## H-terminated Ge(001)-(2×1) except at the reaction site, reaction NH3(g) → NH2* + H* (dissociative adsorption; NH2 goes to the Ge atom and H to the Sn atom) at the two atoms of one dimer (bare Ge and bare Sn), cell cross-section 2.56 nm² parallel to the surface
r²SCAN+rVV10 results
remark: not checked against measurements
E_ads before reaction (negative = bound): -1.15 eV
reaction energy with the separated reactants as the zero of energy, to the product: -0.76 eV

## bare Cu(111), one impact of a neutral 25 eV Xe atom, incident along the normal, aimed at a point 0.1 Å from the highest Cu atom, on a line that passes 0.10 Å from Cu at the top and 1.36 Å from Cu 2.1 Å below the top, slab at 0 K, at the moment of the greatest force on the projectile
r²SCAN molecular dynamics results
remark: one trajectory, not a mean
force experienced by the projectile: 36.1 eV/Å
r_NN(projectile–Cu): 1.72 Å
vertical distance of the projectile below the host's top atom (negative above it): -1.56 Å
projectile kinetic energy E_k: 11.74 eV

## single Mo impurity atom in amorphous BN with sp² bonding, charge state q = 0, lowest-energy site per supercell, averaged over supercells
r²SCAN+rVV10 on r²SCAN geometries results
remark: not checked against measurements; the glass is a bond-switching model; the glass settled further in some cells
solution energy with bulk molybdenum as the reference state: 2.71 eV
E_sol (ref. free Mo atom): -3.28 eV

## CH₃CH₂CH* → CH₃CH₂C* + H* step on the (001) face of Al/Cu-terminated η2-CuAl, indexed with b < c < a
harmonic transition-state theory on optB88-vdW//rev-vdW-DF2 results
remark: the same calculation in rev-vdW-DF2 missed its lab check on barriers
200 °C forward rate constant, log10(k/s⁻¹): -4.0
300 °C forward rate constant, log10(k/s⁻¹): -0.9
400 °C forward rate constant, log10(k/s⁻¹): 1.2
log10 of the reverse rate constant in s⁻¹ at 300 °C, per site at unit coverages: 2.8

## Ta(CH₃)₃Cl₂* → Ta(CH₂)(CH₃)₂Cl₂* + H* on Al-terminated Al₃Ta(110) with 17.2 Al/nm² preadsorbed, 1.4 nm² of surface per periodic cell
harmonic transition-state theory on rev-vdW-DF2 results
remark: this method missed its lab check on clean surfaces' barriers; the barrier may be too high, as the path starts above the reactants' lowest state; a lower path, on which other bonds change too, may exist; may be too fast, as any rise to the separated fragments isn't counted
200 °C forward rate constant, log10(k/s⁻¹): -1.0
300 °C forward rate constant, log10(k/s⁻¹): 1.2
400 °C forward rate constant, log10(k/s⁻¹): 2.8
log10 of the reactive sticking coefficient at 300 °C: -12.0

## Ni in #225, lattice vacancy complexed with substitutional germanium, in the most stable geometry along its diffusion pathway
DFT-PBEsol results
local magnetic moment on the solute atom: 0.0 μB
change in total magnetic moment due to the defect: -3.1 μB

## ZrSiO₄ in #141, hydrogen at an interstitial site complexed with hydrogen at an interstitial site, charge -1, spin 1/2, about C1 symmetry, nucleus: Zr with 8 O at 2.19 to 2.33 Å and 1 H at 2.31 Å, with the most spin
DD-PBE0 on HSE06 geometries results
remark: hardly checked against measurements for such a metal; this charge is never the stable one; much of the isotropic part may be the PAW potential's error; the isotropic part is numerically unsure by about 3 MHz; the orbital term is left out, and may be large; the isotropic part lacks core polarization
⁹¹Zr isotropic hyperfine coupling constant: 137 MHz

## Co on Mo's site beside an adatom of H in free-standing monolayer 2H-MoS2
r²SCAN+rVV10 results
remark: such values missed their lab check
acceptor ionization energy (0/-): 1.34 eV
transition level ε(0/-) measured down from the CBM: 0.43 eV
vacuum-referenced (0/-1) charge transition level: -4.82 eV
transition level ε(-/2-) measured from the VBM: 2.27 eV
transition level ε(-/2-) measured down from the CBM: -0.50 eV
vacuum-referenced (-1/-2) charge transition level: -3.89 eV

## pristine Co(0001), surface Co atom (bonded to 9 Co, and to Al of the adsorbate; level with the adsorbate-free surface's top heavy atom; one of 3 alike) beside reacted AlMeCl2 (split into CH3Al (on Co) and 2 × Cl (on Co)), adsorbate coverage of 1.19 per nm²
PBEsol ΔSCF on r²SCAN+rVV10 geometries results
remark: its lab check passed, but had no case like this; its calibration, in a metal, may not carry over; other products may be lower; about the mean of a spin-split line
Co 2p3/2 BE (vs. E_F, one-point calibration to experiment): 778.22 eV

## amorphous ternary oxide containing indium and zinc in a mole ratio of 1 to 2, O atom (neighbours Zn at 1.93 Å (which has 4 O), Zn at 1.94 Å (4 O), Zn at 2.01 Å (5 O), Zn at 2.46 Å (4 O)), quench 7, defect-free, rearranged to lower energy, 1 eV broadening, energies calibrated to expt. ZnO peak
LAK with a full core hole on r²SCAN geometries results
remark: not checked against measurements; a learned potential made the glass
cross section at the 1st of 2 maxima in the O K-edge NEXAFS spectrum: 1.05 Mb
O K-edge XAS peak cross-section (peak 2 of 2): 0.56 Mb

## amorphous indium zinc oxide (In:Zn = 2:1 in atomic ratio) with interstitial hydrogen, averaged across samples
DD-PBE0 + transition-state theory with r²SCAN prefactors results
remark: a learned potential made the glass; the activation energy is too high, to judge by measurements
common logarithm of the defect's effective diffusion coefficient in cm² s⁻¹, 100 °C, E_F = E_C, trapping at charge -1 included: -18.2
common logarithm of the defect's effective diffusion coefficient in cm² s⁻¹, 200 °C, E_F = E_C, trapping at charge -1 included: -14.6
common logarithm of the defect's effective diffusion coefficient in cm² s⁻¹, 300 °C, E_F = E_C, trapping at charge -1 included: -12.3

## gas-phase dissociative ionization e⁻ + Hf(NMe2)(OH) → Hf(OH) + NMe2⁺ (rearranged) + 2 e⁻
PBE0-D3(BJ)//ωB97X-D3(BJ) results
remark: not checked against measurements
0 K thermochemical limit for the reaction: 9.69 eV

## initially bare Ge(100), with buckled dimers (p(2×2)), then modified (added Cl: 4.7 per nm²), recoil ejection of Cl from the surface, kick along the outward normal to the Cl atom, which has 1 Cl-Ge bond to the surface and is outermost, 1.28 nm² cell at 0 K
DFT-r2SCAN results
remark: on a coarse k-mesh that may miss the band edges
calculated band-gap energy of the slab before the impulse is applied: 0.88 eV

## gas-phase formation of Hf(NH₂)₃F and HF from Hf(NH₂)₂F₂ and NH₃ by protonolysis
PW6B95-D3(BJ)//ωB97X-D3(BJ) results
remark: the same calculation in ωB97M-V missed its lab check on transition metals' reaction enthalpies
enthalpy change from reactants to products at 298 K: 115.5 kJ/mol

## Si on C's site near the interface of nitrided SiO2 on the polar faces of 4H-SiC, 5.8 Å into the 4H-SiC from interface 2, the C face, (000-1), of 4H-SiC against nitrided SiO2, at a site bonded to 4 Si
DFT-HSE06 results
remark: one site in one model; this method missed its lab check
vertical transition level for charge +1 to 0 above the VBM of 4H-SiC: 0.71 eV
structural relaxation energy after vertical charging, q = +1 to q = 0: 0.38 eV
vertical transition level for charge 0 to +1 above the VBM of 4H-SiC: 0.03 eV
structural relaxation energy after vertical charging, q = 0 to q = +1: 0.30 eV
ΔQ (+1/0): 0.9 amu^½ Å

## N replacing O near the interface between an Al₂O₃ overlayer and Al₀.₂₅Ga₀.₇₅N(0001), Al₀.₂₅Ga₀.₇₅N(000-1)/a-Al₂O₃, N face, interface 2, 4.5 Å into a-Al₂O₃, site coordinated by 3 Al
DFT-HSE06 results
remark: one site in one model; this method missed its lab check
a_iso (14N, atom with the most spin, q = 0): 27.3 MHz

## MgZn3Se4 in P-43m, interstitial Ag, an ordered alloy, with the pure elements as reservoirs
DFT-HSE06 results
remark: a lower state may be missing; not checked against measurements
defect formation energy E^f for a mid-gap Fermi level: 1.36 eV
equilibrium charge state for a mid-gap Fermi level: 1 e
E_form at the VBM (q = +1): 0.04 eV

## amorphous ternary oxide containing gallium and zinc in a mole ratio of 2 to 1, Ga atom (bonded to 5 O; to 4 O without the defect; 3.95 Å from the defect) at an O vacancy (charge +2; the missing O was bonded to 2 Ga and 1 Zn; nearest metals Zn at 2.2 Å, Ga at 2.9 Å, Ga at 3.4 Å, Ga at 3.4 Å and Zn at 3.4 Å)
DFT-r2SCAN results
remark: not checked against measurements; a learned potential made the glass; includes a lasting rearrangement of the glass; without the cell's charged background, about 0.2 eV higher per unit of positive charge; with the core hole its sign may differ
initial-state Ga 1s core-level shift (CLS) from the mean Ga binding energy in the defect-free film: -0.20 eV
defect-induced initial-state shift in the Ga 1s binding energy of the same atom: -0.10 eV

## monoclinic ZrO₂ in #14, silicon at the zirconium position complexed with calcium at the zirconium position, charge -1, spin 1/2, about C1 symmetry, nucleus: Zr with 7 O at 2.07 to 2.26 Å, 2.26 Å from the atom with the most spin
r²SCAN on HSE06 geometries results
remark: this charge is never the stable one
⁹¹Zr quadrupole coupling constant C_Q: -34.1 MHz
local spin population from Voronoi analysis: -0.015 electrons

## all-amorphous Al₂O₃-on-InGaZnO₄ stack, In atom (bonded to 4 O at 2.03 to 2.11 Å and 1 F at 2.28 Å; bonded to the added F; 1.3 Å into the amorphous InGaZnO4 from the interface) at an O vacancy with added H and F (charge +2; 0.1 Å into the amorphous Al2O3 from the interface) in a stack
HSE06 ΔSCF results
remark: atoms' shifts narrowly missed their lab check; one small model of the interface; includes a wider rearrangement of the stack
In 3d binding energy shift with respect to the same atom without the defect: 0.26 eV

## HfO₂ with the monoclinic P21/c structure and dual cation substitution by Sc (3.12%) and V (3.12%), fully relaxed, single Hf₃₀ScVO₆₄ SQS
r²SCAN+rVV10 results
mass density ρ: 9.866 g/cm^3
effective polar optical phonon frequency: 334 1/cm

## all-amorphous HfO₂-on-SiO₂ stack, interstitial O (charge -2; 0.3 Å into the amorphous SiO2 from the interface; nearest its centre are O at 0.0 Å, Si at 1.6 Å and Hf at 2.1 Å) in a stack
PBEsol on HSE06 geometries results
remark: atoms' shifts narrowly missed their lab check; one small model of the interface; includes a wider rearrangement of the stack; atoms move off their sites
defect-induced O 1s core-level binding energy shift (initial-state approximation, single atom at 2.7 Å from the defect centre, lower-valued of 2 groups there): -0.46 eV
defect-induced ΔE_B(O 1s) (initial state, one atom 2.7 Å from the defect center, higher of 2 distinct values there): -0.08 eV
initial-state O 1s BE with the defect minus that without it, for one atom 3.1 Å from the defect center: -0.48 eV
initial-state O 1s BE with the defect minus that without it, for one atom 3.2 Å from the defect center: -0.54 eV
initial-state Si 2p BE with the defect minus that without it, for one atom 3.3 Å from the defect center: -0.25 eV
initial-state O 1s BE with the defect minus that without it, for one atom 3.3 Å from the defect center: -0.35 eV

## polar o-ZrO₂ co-doped on the cation sublattice with Sr (6.25%) and W (6.25%), no applied stress, random alloy modelled by one Zr₂₈Sr₂W₂O₆₄ SQS, single-domain, axis convention: 1 the longest axis, 3 parallel to P on the fluorite-referenced branch
DFT-HSE06 results
remark: not checked against measurements
e33: -1.87 C m⁻²
e31: -3.01 C m⁻²
e32: -2.19 C m⁻²
e15: -0.45 C m⁻²
e24: 0.64 C m⁻²

## a single Nb adatom at a close-packed step of Pt(100)
transition-state theory on r²SCAN+rVV10 results
remark: this method missed its lab check on barriers; the adatom is metastable, as it's lower once it enters or rearranges the surface; the program warned about an electronic state
hopping rate per path for step descent at 25 °C: 4e-23 s⁻¹
hopping rate per path for step descent at 100 °C: 4.3e-16 s⁻¹
hopping rate per path for step descent at 250 °C: 4.5e-08 s⁻¹
hopping rate per path for step descent at 400 °C: 0.0012 s⁻¹

## bare Si0.5Ge0.5(100), with buckled dimers (p(2×2)), one impact of a neutral 35 eV Ar atom, incident along the normal, aimed at a point 0.1 Å from the middle of the widest gap between the top atoms, on a line that passes 0.51 Å from Ge 2.9 Å below the top and 1.52 Å from Ge 4.3 Å below the top, slab at 0 K, depths below the host's highest atom, negative above it
r²SCAN molecular dynamics results
remark: one trajectory, not a mean
ΔE_pot(t = 1 fs): -0.03 eV
ΔE_pot(t = 6 fs): 0.02 eV
ΔE_pot(t = 11 fs): 0.31 eV
ΔE_pot(t = 16 fs): 1.40 eV
ΔE_pot(t = 21.2 fs): 4.58 eV
ΔE_pot(t = 26.8 fs): 11.34 eV

## MoCl4 adsorbed on Si-terminated tetragonal MoSi2(112) precovered with 8.1 Cl per nm², 1.24 nm² cell
optB88-vdW//rev-vdW-DF2 results
remark: the same calculation in rev-vdW-DF2 missed its lab check on clean surfaces; the surface itself rearranges; it may split as it lands; the layer has a lower arrangement that the search missed; may include a further rebuilding of the surface; it binds differently on the clean surface
shift in adsorption energy vs. the clean surface (positive if weaker): 2.13 eV

## bare Rh(111), band of the symmetric C-H stretch of CH3 bonded to Al and Rh (one mode per cell) at the reacting site after the step AlMe3 → AlMe2* + Me*, 1.0 nm² cell
rev-vdW-DF2 results
remark: the product may have lower forms
mean length of the bonds involved in the stretch: 1.107 Å

## amorphous Ga2O3, O atom (bonded to 3 Ga at 1.86 to 1.93 Å) (the lower in coupling of 2 such), defect-free, quenched sample 6
HSE06 on r²SCAN geometries results
remark: such values missed their lab check; a learned potential made the glass
nuclear quadrupole coupling constant C_Q of ¹⁷O: 5.57 MHz

## amorphous SiO₂ with 4.1 F/nm², etch step (*O)2SiF2 + Cl2(g) → (*O)SiClF2 + *OCl (Cl2 breaking the Si-O back bond; once the site has reacted with 1 HF), 1.45 nm² cell, Si site starting with 1.56 and 1.57 Å bonds to F and 1.60 and 1.60 Å bonds to O
transition-state theory on r²SCAN+rVV10 results
remark: this method missed its lab check on barriers; a lower path may exist; one patch of a glass that a learned potential made; one site of one small amorphous model; the surface is metastable, as it has a lower form
log10 of the pseudo-first-order rate constant in s⁻¹ per free site, from the gas at 1 Torr and 25 °C: -47.2
log10 of the pseudo-first-order rate constant in s⁻¹ per free site, from the gas at 1 Torr and 250 °C: -26.4
log10 of the pseudo-first-order rate constant in s⁻¹ per free site, from the gas at 1 Torr and 600 °C: -15.2
log10 k_ads→TS (s⁻¹) at 25 °C, adsorbed state as reactant: -41.9
log10 k_ads→TS (s⁻¹) at 250 °C, adsorbed state as reactant: -19.3
log10 k_ads→TS (s⁻¹) at 600 °C, adsorbed state as reactant: -7.2

## pristine Ta(110), surface Ta atom (bonded to 10 Ta, and to Cl and Al of the adsorbate; 0.1 Å above the adsorbate-free surface's top heavy atom; one of 2 alike) beside the adsorbed product of the step AlCl3 → AlCl2* + Cl*, adsorbate coverage of 0.81 per nm²
r²SCAN on r²SCAN+rVV10 geometries results
remark: the product may have lower forms
ground-state Bader charge of Ta: 0.16 e
atoms-in-molecules (AIM) charge on Ta with the core vacancy present and its charge counted: -0.59 e
peak-to-peak variation of the initial-state tantalum 4f7/2 shift among like atoms: 0.16 eV

## diamond cubic Si in #227, nickel at an interstitial site complexed with substitutional tin, spin state with total moment 1 μB for defect charge +1 and 0 μB for defect charge 0
DFT-HSE06 results
remark: the pair isn't bound at some charges
ΔQ (+1/0): 1.73 amu^½ Å
largest atomic displacement between the +1 and 0 charge states: 0.18 Å

## amorphous ternary oxide containing indium and zinc in a mole ratio of 1 to 3, Zn atom (bonded to 4 O; 2.89 Å from the defect) at an O vacancy holding two H (charge +2; as one H on metal and a hydroxyl; the missing O was bonded to 4 Zn; nearest metals Zn at 1.9 Å, Zn at 1.9 Å, Zn at 2.1 Å, Zn at 3.2 Å and Zn at 3.4 Å)
DFT-r2SCAN results
remark: such values missed their lab check; a learned potential made the glass
electric quadrupole interaction constant C_Q(⁶⁷Zn): 15.6 MHz
electric field gradient asymmetry parameter: 0.67